compound & system & functional & remark & standard Gibbs energy change at 25 °C [kJ/mol] \\
\hline
the aqueous conversion of [In(C2H4N4)(OH)(H2O)4]²⁺ (octahedral, singlet, ligand bound by 1 ring N, protonated at ring N) to [In(C2H4N4)(OH)(H2O)5]²⁺ (pentagonal bipyramidal, singlet, ligand bound by 1 ring N, protonated at ring N) & balanced by liquid water; ligand, in any protonation state: 3-amino-1,2,4-triazole & ωB97M-V/SMD//B3LYP-D4 with 12 explicit outer waters and a learned potential's vibrations & not checked against measurements; unsure by about 10 kJ/mol & 34.0 \\
aqueous conversion of [NiCl4(H2O)2]²⁻ (octahedral, triplet) to [NiCl4]²⁻ (tetrahedral, triplet) & liquid water as the balancing species & ωB97M-V/SMD//B3LYP-D4 with 12 explicit outer waters and a learned potential's vibrations & not checked against measurements; unsure by about 10 kJ/mol; a species may have a lower form & 19.0 \\
aqueous conversion of [WO(O2)(OH)2(H2O)2] (distorted pentagonal bipyramidal, singlet, ligand bound by 2 O) to [WO(O2)(OH)2(H2O)] (octahedral, singlet, ligand bound by 2 O) & balanced by liquid water; ligand, in any protonation state: peroxide & PBE0-D3(BJ)/SMD//B3LYP-D4 with no outer waters & not checked against measurements & -1.8 \\
aqueous conversion of [Mn(C2H3O2)(H2O)4]⁺ (distorted octahedral, sextet, ligand bound by 2 carboxyl O) to [Mn(C2H3O2)(H2O)5]⁺ (octahedral, sextet, ligand bound by 1 carboxyl O) & balanced by liquid water; ligand, in any protonation state: acetate & r2SCAN-D4/SMD//B3LYP-D4 with no outer waters & not checked against measurements & -0.6 \\
aqueous conversion of [Zr(C3H4O3)(OH)2(H2O)3] (capped trigonal prismatic, singlet, ligand bound by 1 alcohol O and 1 carboxyl O) to [Zr(C3H4O3)(OH)2(H2O)2] (octahedral, singlet, ligand bound by 1 alcohol O and 1 carboxyl O) & balanced by liquid water; ligand, in any protonation state: L-lactate & ωB97M-V/SMD//B3LYP-D4 with 12 explicit outer waters and a learned potential's vibrations & not checked against measurements; unsure by about 10 kJ/mol & 9.0 \\
aqueous conversion of [HfF(H2O)7]³⁺ (dodecahedral, singlet) to [HfF(H2O)6]³⁺ (pentagonal bipyramidal, singlet) & liquid water as the balancing species & PBE0-D3(BJ)/SMD//B3LYP-D4 with no outer waters & not checked against measurements & 8.9 \\
aqueous conversion of [CoCl5(OH)]³⁻ (octahedral, singlet) to [CoCl5(OH)]³⁻ (octahedral, quintet) & - & r2SCAN-D4/SMD//B3LYP-D4 with no outer waters & not checked against measurements; a closed shell was kept, though an open one is lower & -16.5 \\
the aqueous conversion of [Pb(HO2)(OH)(H2O)2] (seesaw, singlet, ligand bound by 1 O, protonated at O) to [Pb(HO2)(OH)(H2O)] (trigonal pyramidal, singlet, ligand bound by 1 O, protonated at O) & balanced by liquid water; ligand, in any protonation state: peroxide & ωB97M-V/SMD//B3LYP-D4 with 12 explicit outer waters and a learned potential's vibrations & not checked against measurements; unsure by about 10 kJ/mol & 10.0 \\
aqueous conversion of [Zr(HPO4)(OH)3(H2O)2]⁻ (distorted octahedral, singlet, ligand bound by 1 phosphoryl O, protonated at phosphoryl O) to [Zr(HPO4)(OH)3(H2O)]⁻ (octahedral, singlet, ligand bound by 2 phosphoryl O, protonated at phosphoryl O) & balanced by liquid water; ligand, in any protonation state: phosphate & PBE0-D3(BJ)/SMD//B3LYP-D4 with no outer waters & not checked against measurements & 1.9 \\
the aqueous conversion of [MoOF(OH)4]²⁻ (distorted octahedral, doublet) to [MoO2F(OH)2]²⁻ (trigonal bipyramidal, doublet) & balanced by liquid water & ωB97M-V/SMD//B3LYP-D4 with no outer waters & not checked against measurements & 1.5 \\
the aqueous conversion of [BF(OH)2(H2O)] (tetrahedral, singlet) to [BF(OH)2] (trigonal planar, singlet) & balanced by liquid water & ωB97M-V/SMD//B3LYP-D4 with 12 explicit outer waters and a learned potential's vibrations & not checked against measurements; unsure by about 10 kJ/mol & 6.0 \\
aqueous conversion of [Ge(C6H4O2)(OH)2(H2O)] (trigonal bipyramidal, singlet, ligand bound by 2 phenolic O) to [Ge(C6H5O2)(OH)3] (tetrahedral, singlet, ligand bound by 1 phenolic O, protonated at phenolic O) & balanced by liquid water; ligand, in any protonation state: catecholate & PBE0-D3(BJ)/SMD//B3LYP-D4 with no outer waters & not checked against measurements & 7.1 \\